Relaxed structures from a DFT study of an adlayer of BH on Rh(100)

They can include metastable forms and reference structures, such as a clean host or a free molecule. Learned potentials proposed many of the starting structures, and made any amorphous part.

A slab (BHRh80), relaxed in rev-vdW-DF2 with the first 48 atoms held:
82
Lattice="10.7803 0 0 0 10.7803 0 0 0 25" pbc="T T F"
Rh 0 0 6
Rh 2.695 0 6
Rh 5.39 0 6
Rh 8.085 0 6
Rh 0 2.695 6
Rh 2.695 2.695 6
Rh 5.39 2.695 6
Rh 8.085 2.695 6
Rh 0 5.39 6
Rh 2.695 5.39 6
Rh 5.39 5.39 6
Rh 8.085 5.39 6
Rh 0 8.085 6
Rh 2.695 8.085 6
Rh 5.39 8.085 6
Rh 8.085 8.085 6
Rh 1.347 1.347 7.906
Rh 4.043 1.347 7.906
Rh 6.738 1.347 7.906
Rh 9.433 1.347 7.906
Rh 1.347 4.043 7.906
Rh 4.043 4.043 7.906
Rh 6.738 4.043 7.906
Rh 9.433 4.043 7.906
Rh 1.347 6.738 7.906
Rh 4.043 6.738 7.906
Rh 6.738 6.738 7.906
Rh 9.433 6.738 7.906
Rh 1.347 9.433 7.906
Rh 4.043 9.433 7.906
Rh 6.738 9.433 7.906
Rh 9.433 9.433 7.906
Rh 0 0 9.811
Rh 2.695 0 9.811
Rh 5.39 0 9.811
Rh 8.085 0 9.811
Rh 0 2.695 9.811
Rh 2.695 2.695 9.811
Rh 5.39 2.695 9.811
Rh 8.085 2.695 9.811
Rh 0 5.39 9.811
Rh 2.695 5.39 9.811
Rh 5.39 5.39 9.811
Rh 8.085 5.39 9.811
Rh 0 8.085 9.811
Rh 2.695 8.085 9.811
Rh 5.39 8.085 9.811
Rh 8.085 8.085 9.811
Rh 1.353 1.336 11.732
Rh 4.049 1.341 11.707
Rh 6.747 1.348 11.728
Rh 9.448 1.363 11.743
Rh 1.345 4.04 11.748
Rh 4.043 4.041 11.736
Rh 6.734 4.045 11.731
Rh 9.421 4.048 11.733
Rh 1.346 6.739 11.736
Rh 4.045 6.74 11.715
Rh 6.735 6.74 11.729
Rh 9.427 6.744 11.707
Rh 1.35 9.429 11.73
Rh 4.045 9.43 11.729
Rh 6.739 9.434 11.725
Rh 9.433 9.442 11.728
Rh 5.403 2.69 13.549
Rh 10.776 8.098 13.549
Rh 5.391 0.002 13.55
Rh 8.085 0 13.554
Rh 2.769 2.642 13.631
Rh 8.059 2.7 13.557
Rh 2.729 5.425 13.641
Rh 5.39 5.395 13.551
Rh 8.073 5.398 13.55
Rh 10.726 5.466 13.631
Rh 2.7 8.086 13.551
Rh 5.389 8.084 13.552
Rh 8.087 8.086 13.55
Rh 0.005 10.755 13.557
Rh 2.703 10.768 13.55
Rh 10.709 2.624 13.68
B 1.325 4.02 14.202
H 0.57 3.295 15.139

A slab (BHRh80), relaxed in rev-vdW-DF2 with the first 48 atoms held:
82
Lattice="10.7803 0 0 0 10.7803 0 0 0 25" pbc="T T F"
Rh 0 0 6
Rh 2.695 0 6
Rh 5.39 0 6
Rh 8.085 0 6
Rh 0 2.695 6
Rh 2.695 2.695 6
Rh 5.39 2.695 6
Rh 8.085 2.695 6
Rh 0 5.39 6
Rh 2.695 5.39 6
Rh 5.39 5.39 6
Rh 8.085 5.39 6
Rh 0 8.085 6
Rh 2.695 8.085 6
Rh 5.39 8.085 6
Rh 8.085 8.085 6
Rh 1.347 1.347 7.906
Rh 4.043 1.347 7.906
Rh 6.738 1.347 7.906
Rh 9.433 1.347 7.906
Rh 1.347 4.043 7.906
Rh 4.043 4.043 7.906
Rh 6.738 4.043 7.906
Rh 9.433 4.043 7.906
Rh 1.347 6.738 7.906
Rh 4.043 6.738 7.906
Rh 6.738 6.738 7.906
Rh 9.433 6.738 7.906
Rh 1.347 9.433 7.906
Rh 4.043 9.433 7.906
Rh 6.738 9.433 7.906
Rh 9.433 9.433 7.906
Rh 0 0 9.811
Rh 2.695 0 9.811
Rh 5.39 0 9.811
Rh 8.085 0 9.811
Rh 0 2.695 9.811
Rh 2.695 2.695 9.811
Rh 5.39 2.695 9.811
Rh 8.085 2.695 9.811
Rh 0 5.39 9.811
Rh 2.695 5.39 9.811
Rh 5.39 5.39 9.811
Rh 8.085 5.39 9.811
Rh 0 8.085 9.811
Rh 2.695 8.085 9.811
Rh 5.39 8.085 9.811
Rh 8.085 8.085 9.811
Rh 1.35 1.347 11.738
Rh 4.043 1.347 11.73
Rh 6.735 1.347 11.738
Rh 9.433 1.347 11.743
Rh 4.043 4.04 11.738
Rh 9.433 4.042 11.734
Rh 1.339 4.051 11.714
Rh 6.746 4.051 11.714
Rh 1.349 6.738 11.734
Rh 4.043 6.738 11.743
Rh 6.737 6.738 11.734
Rh 9.433 6.738 11.729
Rh 1.34 9.425 11.714
Rh 4.043 9.435 11.738
Rh 6.746 9.425 11.714
Rh 9.433 9.434 11.734
Rh 2.697 0.002 13.612
Rh 5.388 0.001 13.613
Rh 0.007 2.7 13.552
Rh 2.697 2.693 13.613
Rh 5.388 2.693 13.613
Rh 8.079 2.7 13.552
Rh 0.003 5.387 13.553
Rh 2.691 5.383 13.552
Rh 5.395 5.384 13.552
Rh 8.082 5.387 13.553
Rh 0.003 8.088 13.553
Rh 2.691 8.092 13.552
Rh 5.395 8.091 13.552
Rh 8.082 8.088 13.553
Rh 0.006 10.775 13.552
Rh 8.079 10.776 13.552
B 4.043 1.348 14.615
H 4.042 1.347 15.835

A slab (B3H3Rh80), relaxed in rev-vdW-DF2 with the first 48 atoms held:
86
Lattice="10.7803 0 0 0 10.7803 0 0 0 25" pbc="T T F"
Rh 0 0 6
Rh 2.695 0 6
Rh 5.39 0 6
Rh 8.085 0 6
Rh 0 2.695 6
Rh 2.695 2.695 6
Rh 5.39 2.695 6
Rh 8.085 2.695 6
Rh 0 5.39 6
Rh 2.695 5.39 6
Rh 5.39 5.39 6
Rh 8.085 5.39 6
Rh 0 8.085 6
Rh 2.695 8.085 6
Rh 5.39 8.085 6
Rh 8.085 8.085 6
Rh 1.347 1.347 7.906
Rh 4.043 1.347 7.906
Rh 6.738 1.347 7.906
Rh 9.433 1.347 7.906
Rh 1.347 4.043 7.906
Rh 4.043 4.043 7.906
Rh 6.738 4.043 7.906
Rh 9.433 4.043 7.906
Rh 1.347 6.738 7.906
Rh 4.043 6.738 7.906
Rh 6.738 6.738 7.906
Rh 9.433 6.738 7.906
Rh 1.347 9.433 7.906
Rh 4.043 9.433 7.906
Rh 6.738 9.433 7.906
Rh 9.433 9.433 7.906
Rh 0 0 9.811
Rh 2.695 0 9.811
Rh 5.39 0 9.811
Rh 8.085 0 9.811
Rh 0 2.695 9.811
Rh 2.695 2.695 9.811
Rh 5.39 2.695 9.811
Rh 8.085 2.695 9.811
Rh 0 5.39 9.811
Rh 2.695 5.39 9.811
Rh 5.39 5.39 9.811
Rh 8.085 5.39 9.811
Rh 0 8.085 9.811
Rh 2.695 8.085 9.811
Rh 5.39 8.085 9.811
Rh 8.085 8.085 9.811
Rh 1.351 1.349 11.725
Rh 4.049 1.355 11.669
Rh 6.748 1.361 11.722
Rh 1.345 4.042 11.739
Rh 4.043 4.047 11.728
Rh 6.732 4.048 11.719
Rh 9.419 4.032 11.722
Rh 1.348 6.737 11.731
Rh 4.046 6.734 11.687
Rh 6.734 6.737 11.728
Rh 9.425 6.73 11.668
Rh 1.35 9.431 11.738
Rh 4.045 9.432 11.731
Rh 6.739 9.435 11.739
Rh 9.431 9.429 11.725
Rh 9.45 1.331 11.767
Rh 5.399 2.703 13.537
Rh 5.386 5.394 13.542
Rh 8.077 5.382 13.537
Rh 2.745 0.023 13.6
Rh 5.339 0.052 13.609
Rh 2.772 2.658 13.613
Rh 8.053 2.727 13.556
Rh 2.731 5.421 13.629
Rh 10.727 5.444 13.609
Rh 5.361 8.049 13.629
Rh 8.124 8.008 13.613
Rh 10.758 8.037 13.601
Rh 2.721 8.061 13.622
Rh 10.755 0.026 13.662
Rh 8.122 0.07 13.669
Rh 10.709 2.659 13.669
B 1.339 4.027 14.236
B 6.755 9.441 14.239
B 1.349 9.432 14.32
H 0.594 3.269 15.147
H 7.514 10.183 15.147
H 0.592 10.2 15.179

A slab (B3H3Rh80), relaxed in rev-vdW-DF2 with the first 48 atoms held:
86
Lattice="10.7803 0 0 0 10.7803 0 0 0 25" pbc="T T F"
Rh 0 0 6
Rh 2.695 0 6
Rh 5.39 0 6
Rh 8.085 0 6
Rh 0 2.695 6
Rh 2.695 2.695 6
Rh 5.39 2.695 6
Rh 8.085 2.695 6
Rh 0 5.39 6
Rh 2.695 5.39 6
Rh 5.39 5.39 6
Rh 8.085 5.39 6
Rh 0 8.085 6
Rh 2.695 8.085 6
Rh 5.39 8.085 6
Rh 8.085 8.085 6
Rh 1.347 1.347 7.906
Rh 4.043 1.347 7.906
Rh 6.738 1.347 7.906
Rh 9.433 1.347 7.906
Rh 1.347 4.043 7.906
Rh 4.043 4.043 7.906
Rh 6.738 4.043 7.906
Rh 9.433 4.043 7.906
Rh 1.347 6.738 7.906
Rh 4.043 6.738 7.906
Rh 6.738 6.738 7.906
Rh 9.433 6.738 7.906
Rh 1.347 9.433 7.906
Rh 4.043 9.433 7.906
Rh 6.738 9.433 7.906
Rh 9.433 9.433 7.906
Rh 0 0 9.811
Rh 2.695 0 9.811
Rh 5.39 0 9.811
Rh 8.085 0 9.811
Rh 0 2.695 9.811
Rh 2.695 2.695 9.811
Rh 5.39 2.695 9.811
Rh 8.085 2.695 9.811
Rh 0 5.39 9.811
Rh 2.695 5.39 9.811
Rh 5.39 5.39 9.811
Rh 8.085 5.39 9.811
Rh 0 8.085 9.811
Rh 2.695 8.085 9.811
Rh 5.39 8.085 9.811
Rh 8.085 8.085 9.811
Rh 1.342 1.332 11.722
Rh 4.035 1.341 11.666
Rh 9.436 1.344 11.735
Rh 6.738 1.36 11.728
Rh 1.338 4.037 11.739
Rh 4.027 4.04 11.726
Rh 9.42 4.042 11.728
Rh 6.728 4.052 11.736
Rh 1.356 6.736 11.726
Rh 4.058 6.722 11.714
Rh 9.439 6.746 11.666
Rh 6.741 6.753 11.726
Rh 1.355 9.425 11.719
Rh 4.044 9.424 11.726
Rh 6.744 9.443 11.739
Rh 9.448 9.439 11.722
Rh 0.011 8.089 13.535
Rh 2.699 8.081 13.543
Rh 2.691 10.77 13.535
Rh 5.318 0.042 13.608
Rh 2.743 2.635 13.609
Rh 5.354 2.656 13.598
Rh 8.072 2.708 13.621
Rh 2.696 5.414 13.625
Rh 8.125 5.427 13.598
Rh 10.738 5.462 13.608
Rh 8.146 8.038 13.609
Rh 5.366 8.084 13.625
Rh 0.033 10.748 13.553
Rh 8.164 0.069 13.669
Rh 10.711 2.616 13.669
Rh 5.327 5.454 13.661
B 1.311 4.011 14.234
B 6.769 9.469 14.234
B 6.699 4.081 14.313
H 0.559 3.272 15.147
H 7.509 10.22 15.147
H 5.937 4.84 15.178

A slab (B3H3Rh80), relaxed in rev-vdW-DF2 with the first 48 atoms held:
86
Lattice="10.7803 0 0 0 10.7803 0 0 0 25" pbc="T T F"
Rh 0 0 6
Rh 2.695 0 6
Rh 5.39 0 6
Rh 8.085 0 6
Rh 0 2.695 6
Rh 2.695 2.695 6
Rh 5.39 2.695 6
Rh 8.085 2.695 6
Rh 0 5.39 6
Rh 2.695 5.39 6
Rh 5.39 5.39 6
Rh 8.085 5.39 6
Rh 0 8.085 6
Rh 2.695 8.085 6
Rh 5.39 8.085 6
Rh 8.085 8.085 6
Rh 1.347 1.347 7.906
Rh 4.043 1.347 7.906
Rh 6.738 1.347 7.906
Rh 9.433 1.347 7.906
Rh 1.347 4.043 7.906
Rh 4.043 4.043 7.906
Rh 6.738 4.043 7.906
Rh 9.433 4.043 7.906
Rh 1.347 6.738 7.906
Rh 4.043 6.738 7.906
Rh 6.738 6.738 7.906
Rh 9.433 6.738 7.906
Rh 1.347 9.433 7.906
Rh 4.043 9.433 7.906
Rh 6.738 9.433 7.906
Rh 9.433 9.433 7.906
Rh 0 0 9.811
Rh 2.695 0 9.811
Rh 5.39 0 9.811
Rh 8.085 0 9.811
Rh 0 2.695 9.811
Rh 2.695 2.695 9.811
Rh 5.39 2.695 9.811
Rh 8.085 2.695 9.811
Rh 0 5.39 9.811
Rh 2.695 5.39 9.811
Rh 5.39 5.39 9.811
Rh 8.085 5.39 9.811
Rh 0 8.085 9.811
Rh 2.695 8.085 9.811
Rh 5.39 8.085 9.811
Rh 8.085 8.085 9.811
Rh 9.435 1.312 11.741
Rh 1.343 1.359 11.723
Rh 4.035 1.357 11.667
Rh 6.739 1.361 11.727
Rh 1.344 4.043 11.72
Rh 4.029 4.043 11.724
Rh 6.734 4.048 11.739
Rh 9.433 4.029 11.726
Rh 1.357 6.735 11.727
Rh 4.057 6.716 11.712
Rh 6.742 6.747 11.727
Rh 9.44 6.732 11.668
Rh 1.35 9.432 11.739
Rh 4.043 9.428 11.731
Rh 6.739 9.438 11.738
Rh 9.436 9.424 11.724
Rh 0.005 2.717 13.549
Rh 2.688 2.698 13.538
Rh 0.007 5.378 13.537
Rh 2.672 5.384 13.547
Rh 5.347 0.028 13.596
Rh 2.751 0.051 13.608
Rh 5.332 2.642 13.611
Rh 8.111 2.692 13.63
Rh 8.157 5.428 13.609
Rh 2.727 8.047 13.632
Rh 8.116 8.038 13.603
Rh 10.745 8.005 13.613
Rh 5.377 8.086 13.62
Rh 8.12 0.054 13.661
Rh 10.746 0.067 13.663
Rh 5.314 5.455 13.666
B 6.708 4.075 14.238
B 1.335 9.44 14.235
B 6.758 9.451 14.314
H 5.959 4.823 15.148
H 0.55 10.161 15.141
H 7.536 10.198 15.178

A slab (B3H3Rh80), relaxed in rev-vdW-DF2 with the first 48 atoms held:
86
Lattice="10.7803 0 0 0 10.7803 0 0 0 25" pbc="T T F"
Rh 0 0 6
Rh 2.695 0 6
Rh 5.39 0 6
Rh 8.085 0 6
Rh 0 2.695 6
Rh 2.695 2.695 6
Rh 5.39 2.695 6
Rh 8.085 2.695 6
Rh 0 5.39 6
Rh 2.695 5.39 6
Rh 5.39 5.39 6
Rh 8.085 5.39 6
Rh 0 8.085 6
Rh 2.695 8.085 6
Rh 5.39 8.085 6
Rh 8.085 8.085 6
Rh 1.347 1.347 7.906
Rh 4.043 1.347 7.906
Rh 6.738 1.347 7.906
Rh 9.433 1.347 7.906
Rh 1.347 4.043 7.906
Rh 4.043 4.043 7.906
Rh 6.738 4.043 7.906
Rh 9.433 4.043 7.906
Rh 1.347 6.738 7.906
Rh 4.043 6.738 7.906
Rh 6.738 6.738 7.906
Rh 9.433 6.738 7.906
Rh 1.347 9.433 7.906
Rh 4.043 9.433 7.906
Rh 6.738 9.433 7.906
Rh 9.433 9.433 7.906
Rh 0 0 9.811
Rh 2.695 0 9.811
Rh 5.39 0 9.811
Rh 8.085 0 9.811
Rh 0 2.695 9.811
Rh 2.695 2.695 9.811
Rh 5.39 2.695 9.811
Rh 8.085 2.695 9.811
Rh 0 5.39 9.811
Rh 2.695 5.39 9.811
Rh 5.39 5.39 9.811
Rh 8.085 5.39 9.811
Rh 0 8.085 9.811
Rh 2.695 8.085 9.811
Rh 5.39 8.085 9.811
Rh 8.085 8.085 9.811
Rh 1.346 1.348 11.726
Rh 9.415 1.33 11.701
Rh 4.054 1.374 11.706
Rh 6.735 1.351 11.723
Rh 1.345 4.04 11.72
Rh 4.03 4.049 11.725
Rh 6.735 4.046 11.739
Rh 9.434 4.041 11.726
Rh 1.354 6.725 11.724
Rh 4.038 6.733 11.673
Rh 6.745 6.738 11.732
Rh 9.459 6.749 11.706
Rh 1.351 9.43 11.739
Rh 4.043 9.44 11.732
Rh 6.739 9.434 11.737
Rh 9.436 9.43 11.723
Rh 0.009 2.704 13.541
Rh 2.671 2.697 13.545
Rh 0.002 5.366 13.545
Rh 2.689 5.384 13.541
Rh 2.717 0.032 13.628
Rh 5.341 0.016 13.605
Rh 10.761 0.067 13.612
Rh 8.152 2.676 13.612
Rh 8.118 5.412 13.628
Rh 5.335 5.458 13.616
Rh 2.763 8.03 13.616
Rh 8.102 8.036 13.605
Rh 5.381 8.075 13.615
Rh 8.136 0.05 13.656
Rh 5.313 2.646 13.66
Rh 10.732 8.008 13.66
B 6.708 4.03 14.237
B 1.335 9.403 14.237
B 6.759 9.454 14.315
H 5.965 3.268 15.143
H 0.58 8.653 15.143
H 7.528 10.216 15.174

A slab (B6H6Rh80), relaxed in rev-vdW-DF2 with the first 48 atoms held:
92
Lattice="10.7803 0 0 0 10.7803 0 0 0 25" pbc="T T F"
Rh 0 0 6
Rh 2.695 0 6
Rh 5.39 0 6
Rh 8.085 0 6
Rh 0 2.695 6
Rh 2.695 2.695 6
Rh 5.39 2.695 6
Rh 8.085 2.695 6
Rh 0 5.39 6
Rh 2.695 5.39 6
Rh 5.39 5.39 6
Rh 8.085 5.39 6
Rh 0 8.085 6
Rh 2.695 8.085 6
Rh 5.39 8.085 6
Rh 8.085 8.085 6
Rh 1.347 1.347 7.906
Rh 4.043 1.347 7.906
Rh 6.738 1.347 7.906
Rh 9.433 1.347 7.906
Rh 1.347 4.043 7.906
Rh 4.043 4.043 7.906
Rh 6.738 4.043 7.906
Rh 9.433 4.043 7.906
Rh 1.347 6.738 7.906
Rh 4.043 6.738 7.906
Rh 6.738 6.738 7.906
Rh 9.433 6.738 7.906
Rh 1.347 9.433 7.906
Rh 4.043 9.433 7.906
Rh 6.738 9.433 7.906
Rh 9.433 9.433 7.906
Rh 0 0 9.811
Rh 2.695 0 9.811
Rh 5.39 0 9.811
Rh 8.085 0 9.811
Rh 0 2.695 9.811
Rh 2.695 2.695 9.811
Rh 5.39 2.695 9.811
Rh 8.085 2.695 9.811
Rh 0 5.39 9.811
Rh 2.695 5.39 9.811
Rh 5.39 5.39 9.811
Rh 8.085 5.39 9.811
Rh 0 8.085 9.811
Rh 2.695 8.085 9.811
Rh 5.39 8.085 9.811
Rh 8.085 8.085 9.811
Rh 9.454 1.326 11.75
Rh 1.348 1.352 11.723
Rh 4.041 1.352 11.656
Rh 6.747 1.352 11.721
Rh 1.347 4.047 11.71
Rh 4.034 4.038 11.727
Rh 6.734 4.048 11.699
Rh 9.426 4.034 11.722
Rh 1.348 6.741 11.725
Rh 4.064 6.725 11.719
Rh 6.748 6.741 11.726
Rh 9.431 6.738 11.655
Rh 1.342 9.438 11.7
Rh 4.035 9.439 11.724
Rh 6.715 9.417 11.735
Rh 9.425 9.433 11.721
Rh 2.73 0.022 13.584
Rh 5.347 0.033 13.584
Rh 2.735 2.672 13.589
Rh 5.377 2.652 13.586
Rh 8.103 2.688 13.646
Rh 8.123 5.406 13.587
Rh 10.757 5.431 13.583
Rh 8.118 8.045 13.59
Rh 2.665 8.086 13.649
Rh 10.75 8.053 13.58
Rh 10.747 0.045 13.707
Rh 8.125 0.068 13.705
Rh 10.73 2.672 13.701
Rh 2.688 5.402 13.67
Rh 5.368 5.387 13.692
Rh 5.391 8.102 13.736
B 6.783 9.477 14.35
B 1.331 4.028 14.355
B 6.758 4.022 14.37
B 1.319 9.454 14.365
B 4.015 6.763 14.501
B 9.415 1.382 14.843
H 0.576 3.274 15.215
H 5.973 4.766 15.208
H 0.576 10.207 15.228
H 7.51 10.222 15.226
H 4.735 7.657 15.278
H 9.39 1.405 16.047

A slab (B6H6Rh80), relaxed in rev-vdW-DF2 with the first 48 atoms held:
92
Lattice="10.7803 0 0 0 10.7803 0 0 0 25" pbc="T T F"
Rh 0 0 6
Rh 2.695 0 6
Rh 5.39 0 6
Rh 8.085 0 6
Rh 0 2.695 6
Rh 2.695 2.695 6
Rh 5.39 2.695 6
Rh 8.085 2.695 6
Rh 0 5.39 6
Rh 2.695 5.39 6
Rh 5.39 5.39 6
Rh 8.085 5.39 6
Rh 0 8.085 6
Rh 2.695 8.085 6
Rh 5.39 8.085 6
Rh 8.085 8.085 6
Rh 1.347 1.347 7.906
Rh 4.043 1.347 7.906
Rh 6.738 1.347 7.906
Rh 9.433 1.347 7.906
Rh 1.347 4.043 7.906
Rh 4.043 4.043 7.906
Rh 6.738 4.043 7.906
Rh 9.433 4.043 7.906
Rh 1.347 6.738 7.906
Rh 4.043 6.738 7.906
Rh 6.738 6.738 7.906
Rh 9.433 6.738 7.906
Rh 1.347 9.433 7.906
Rh 4.043 9.433 7.906
Rh 6.738 9.433 7.906
Rh 9.433 9.433 7.906
Rh 0 0 9.811
Rh 2.695 0 9.811
Rh 5.39 0 9.811
Rh 8.085 0 9.811
Rh 0 2.695 9.811
Rh 2.695 2.695 9.811
Rh 5.39 2.695 9.811
Rh 8.085 2.695 9.811
Rh 0 5.39 9.811
Rh 2.695 5.39 9.811
Rh 5.39 5.39 9.811
Rh 8.085 5.39 9.811
Rh 0 8.085 9.811
Rh 2.695 8.085 9.811
Rh 5.39 8.085 9.811
Rh 8.085 8.085 9.811
Rh 1.347 1.35 11.725
Rh 4.048 1.356 11.666
Rh 6.748 1.359 11.72
Rh 1.357 4.034 11.698
Rh 4.047 4.042 11.729
Rh 6.728 4.039 11.675
Rh 9.421 4.037 11.727
Rh 1.343 6.735 11.734
Rh 4.054 6.734 11.706
Rh 6.75 6.729 11.732
Rh 9.43 6.734 11.673
Rh 1.351 9.441 11.699
Rh 4.037 9.44 11.728
Rh 6.708 9.426 11.725
Rh 9.426 9.43 11.73
Rh 9.447 1.333 11.763
Rh 5.402 2.692 13.525
Rh 2.729 0.014 13.586
Rh 5.343 0.05 13.591
Rh 2.746 2.663 13.592
Rh 8.065 2.724 13.583
Rh 5.416 5.337 13.598
Rh 8.1 5.4 13.579
Rh 10.754 5.423 13.634
Rh 8.118 8.043 13.634
Rh 10.749 8.039 13.638
Rh 2.682 8.07 13.647
Rh 10.744 0.041 13.711
Rh 8.117 0.08 13.704
Rh 10.719 2.675 13.701
Rh 2.701 5.379 13.669
Rh 5.403 8.096 13.724
B 6.771 9.492 14.346
B 1.34 4.007 14.359
B 4.07 6.698 14.442
B 1.332 9.45 14.364
B 9.416 6.704 14.718
B 9.39 1.407 14.817
H 0.567 3.27 15.217
H 0.561 10.189 15.223
H 7.499 10.237 15.224
H 4.895 7.448 15.255
H 9.38 6.696 15.931
H 9.326 1.467 16.02

A slab (B6H6Rh80), relaxed in rev-vdW-DF2 with the first 48 atoms held:
92
Lattice="10.7803 0 0 0 10.7803 0 0 0 25" pbc="T T F"
Rh 0 0 6
Rh 2.695 0 6
Rh 5.39 0 6
Rh 8.085 0 6
Rh 0 2.695 6
Rh 2.695 2.695 6
Rh 5.39 2.695 6
Rh 8.085 2.695 6
Rh 0 5.39 6
Rh 2.695 5.39 6
Rh 5.39 5.39 6
Rh 8.085 5.39 6
Rh 0 8.085 6
Rh 2.695 8.085 6
Rh 5.39 8.085 6
Rh 8.085 8.085 6
Rh 1.347 1.347 7.906
Rh 4.043 1.347 7.906
Rh 6.738 1.347 7.906
Rh 9.433 1.347 7.906
Rh 1.347 4.043 7.906
Rh 4.043 4.043 7.906
Rh 6.738 4.043 7.906
Rh 9.433 4.043 7.906
Rh 1.347 6.738 7.906
Rh 4.043 6.738 7.906
Rh 6.738 6.738 7.906
Rh 9.433 6.738 7.906
Rh 1.347 9.433 7.906
Rh 4.043 9.433 7.906
Rh 6.738 9.433 7.906
Rh 9.433 9.433 7.906
Rh 0 0 9.811
Rh 2.695 0 9.811
Rh 5.39 0 9.811
Rh 8.085 0 9.811
Rh 0 2.695 9.811
Rh 2.695 2.695 9.811
Rh 5.39 2.695 9.811
Rh 8.085 2.695 9.811
Rh 0 5.39 9.811
Rh 2.695 5.39 9.811
Rh 5.39 5.39 9.811
Rh 8.085 5.39 9.811
Rh 0 8.085 9.811
Rh 2.695 8.085 9.811
Rh 5.39 8.085 9.811
Rh 8.085 8.085 9.811
Rh 9.431 6.737 11.647
Rh 9.455 1.326 11.739
Rh 1.353 1.35 11.723
Rh 4.043 1.353 11.661
Rh 6.742 1.351 11.724
Rh 1.33 4.048 11.712
Rh 4.031 4.038 11.731
Rh 6.749 4.048 11.704
Rh 9.425 4.034 11.719
Rh 1.352 6.74 11.727
Rh 4.063 6.724 11.726
Rh 6.745 6.742 11.725
Rh 1.332 9.433 11.699
Rh 4.037 9.442 11.73
Rh 6.732 9.415 11.736
Rh 9.426 9.432 11.717
Rh 2.737 0.029 13.636
Rh 5.349 0.037 13.629
Rh 10.753 0.039 13.643
Rh 2.736 2.666 13.639
Rh 5.361 2.651 13.638
Rh 8.089 2.694 13.607
Rh 10.728 2.66 13.647
Rh 8.123 5.415 13.586
Rh 10.748 5.434 13.584
Rh 8.127 8.037 13.59
Rh 10.749 8.045 13.58
Rh 8.135 0.072 13.656
Rh 2.679 5.397 13.675
Rh 5.366 5.389 13.691
Rh 2.66 8.094 13.653
Rh 5.402 8.108 13.737
B 1.301 4.018 14.349
B 6.815 9.485 14.344
B 6.767 4.028 14.367
B 1.299 9.459 14.368
B 4.014 6.769 14.491
B 4.047 1.342 14.751
H 0.551 3.232 15.189
H 5.946 4.732 15.204
H 0.55 10.237 15.202
H 7.559 10.247 15.204
H 4.732 7.66 15.273
H 4.025 1.365 15.963

A slab (B6H6Rh80), relaxed in rev-vdW-DF2 with the first 48 atoms held:
92
Lattice="10.7803 0 0 0 10.7803 0 0 0 25" pbc="T T F"
Rh 0 0 6
Rh 2.695 0 6
Rh 5.39 0 6
Rh 8.085 0 6
Rh 0 2.695 6
Rh 2.695 2.695 6
Rh 5.39 2.695 6
Rh 8.085 2.695 6
Rh 0 5.39 6
Rh 2.695 5.39 6
Rh 5.39 5.39 6
Rh 8.085 5.39 6
Rh 0 8.085 6
Rh 2.695 8.085 6
Rh 5.39 8.085 6
Rh 8.085 8.085 6
Rh 1.347 1.347 7.906
Rh 4.043 1.347 7.906
Rh 6.738 1.347 7.906
Rh 9.433 1.347 7.906
Rh 1.347 4.043 7.906
Rh 4.043 4.043 7.906
Rh 6.738 4.043 7.906
Rh 9.433 4.043 7.906
Rh 1.347 6.738 7.906
Rh 4.043 6.738 7.906
Rh 6.738 6.738 7.906
Rh 9.433 6.738 7.906
Rh 1.347 9.433 7.906
Rh 4.043 9.433 7.906
Rh 6.738 9.433 7.906
Rh 9.433 9.433 7.906
Rh 0 0 9.811
Rh 2.695 0 9.811
Rh 5.39 0 9.811
Rh 8.085 0 9.811
Rh 0 2.695 9.811
Rh 2.695 2.695 9.811
Rh 5.39 2.695 9.811
Rh 8.085 2.695 9.811
Rh 0 5.39 9.811
Rh 2.695 5.39 9.811
Rh 5.39 5.39 9.811
Rh 8.085 5.39 9.811
Rh 0 8.085 9.811
Rh 2.695 8.085 9.811
Rh 5.39 8.085 9.811
Rh 8.085 8.085 9.811
Rh 1.351 1.349 11.728
Rh 4.046 1.354 11.669
Rh 6.744 1.358 11.724
Rh 1.339 4.035 11.695
Rh 4.044 4.042 11.731
Rh 6.741 4.041 11.671
Rh 9.421 4.036 11.726
Rh 1.346 6.734 11.736
Rh 4.055 6.733 11.713
Rh 6.748 6.731 11.73
Rh 9.43 6.734 11.669
Rh 1.345 9.437 11.696
Rh 4.042 9.442 11.734
Rh 6.729 9.425 11.722
Rh 9.429 9.429 11.727
Rh 9.445 1.335 11.759
Rh 8.042 2.743 13.544
Rh 2.746 0.026 13.644
Rh 5.357 0.047 13.63
Rh 10.762 0.026 13.645
Rh 2.744 2.664 13.637
Rh 5.383 2.685 13.579
Rh 5.414 5.339 13.597
Rh 8.094 5.397 13.581
Rh 10.745 5.423 13.634
Rh 8.128 8.036 13.634
Rh 10.754 8.033 13.642
Rh 2.683 8.078 13.648
Rh 8.134 0.087 13.669
Rh 10.713 2.662 13.66
Rh 2.689 5.375 13.67
Rh 5.417 8.105 13.724
B 6.81 9.5 14.348
B 1.309 3.998 14.357
B 4.071 6.702 14.428
B 1.326 9.45 14.372
B 4.072 1.37 14.723
B 9.417 6.703 14.723
H 0.551 3.223 15.2
H 4.916 7.426 15.243
H 0.556 10.225 15.197
H 7.566 10.242 15.214
H 4.086 1.406 15.935
H 9.374 6.691 15.935
